Calculated properties

r²SCAN run on Ga,Ta-codoped polar orthorhombic ZrO2 (Pca2₁) with 6.25% Ga and 6.25% Ta on the cation sites, zero pressure, single Zr28Ga2Ta2O64 SQS realization, lowest switching path found with all atoms free to move independently, 32 f.u. (remark: not checked against measurements) finished: ferroelectric switching barrier = 12.3 meV per formula unit